Simulation summary

We ran r²SCAN on K3ScO2I2 in P-1 and found that its magnetic moment per atom is 0.00 Bohr magnetons per atom.

We ran r²SCAN on Li3Bi in R3m and found that its V/N is 20.8 Å3/atom.

We ran r²SCAN on Ra4Cu3TeO12 in R-3m and found that its volumetric mass density is 8.29 g/cc, its formation energy with respect to competing phases is 77 meV per atom, its cohesive energy per atom is 4.36 eV per atom and its density of states at the Fermi level is 0.34 per eV per atom.

We ran GGA-PBE on Cs4AuSb in I41/amd and found that its ΔE_f is -0.36 eV per atom.

When GdPt4Hg in F-43m is calculated with PBEsol, harmonic, the lowest non-acoustic phonon frequency at Γ using the PBEsol functional (negative values denote imaginary modes) is 37 1/cm, the ω_max(Γ) (PBEsol, no NAC) is 247 1/cm, the lowest phonon frequency at cell-doubling q-points (PBEsol, negative if imaginary) is 30 1/cm, the largest imaginary phonon frequency from PBEsol (shown as negative, 0 if none) is 0 1/cm, the ω_max (PBEsol phonons) is 247 1/cm and the mean vibrational frequency calculated with the PBEsol functional is 106 1/cm.

We ran GGA-PBE on CsSrBr3 in Cmcm and found that its calculated band-gap energy is 4.41 eV.

We ran r²SCAN+rVV10 on TiOsP2 in P21/m and found that its ΔE_f is -0.75 eV per atom.

We ran HSE on CsCu2AuTe2 in C2/m and found that its calculated band-gap energy is 0.98 eV.